DFT results

substitutional W on an In site with added H near the amorphous Al2O3/amorphous In3GaZn2O8 interface, 0.3 Å into the amorphous In3GaZn2O8 from interface 1; TASK (remark: one site in one model; shallow levels aren't counted); most stable defect charge state with the Fermi energy at the amorphous In3GaZn2O8 valence-band edge 4 e; charge state of lowest formation energy at the conduction band minimum of amorphous In3GaZn2O8 2 e